First-principles data

Task: estimate the r2SCAN+rVV10 result for H2S adsorbed on silanol-terminated α-quartz SiO2(0001), 9.7 geminal Si–OH nm⁻² (coverage 0.70 per nm², intact).
Answer: shortest nonbonded distance from adsorbate S to surface Si 3.79 Å and largest change in S-H bond length on adsorption 0.001 Å

Task: estimate the r2SCAN+rVV10 result for the reaction H2(g) + Cl* → H* + HCl(g) (exchange with a surface group; the two bonds swap partners) at a surface Ge atom on Cl-covered Ge(001)-2×1 (2.56 nm² cell).
Answer: zero-point correction to the activation barrier (from the adsorbed state) 0.04 eV, zero-point correction to the transition-state energy (relative to the separated reactants) 0.08 eV, zero-point correction to the adsorption energy before reaction 0.03 eV and zero-point correction to the reaction energy (from the separated reactants to the separated products) 0.07 eV

Task: estimate the r2SCAN ΔSCF result for a defect pair of a C atom occupying an O lattice site and a N atom occupying an O lattice site (C_O–N_O) in sapphire (Al2O3) (charge +3, atom: N with 1 C at 1.29 Å and 3 Al at 1.93 to 2.15 Å, part of the defect) (remark: such values missed their lab check).
Answer: core-level N 1s binding-energy shift (relative to N on O's site at charge -1) 5.48 eV, initial-state part of the N 1s shift (relative to N on O's site at charge -1) 5.80 eV and final-state (screening) part of the N 1s shift (relative to N on O's site at charge -1) -0.32 eV

Task: estimate the rev-vdW-DF2 result for CH3NHCH2(ads) → CH3NHCH(ads) + H(ads) on the Mo(110) surface (remark: this method missed its lab check).
Answer: activation barrier from the adsorbed reactant 0.53 eV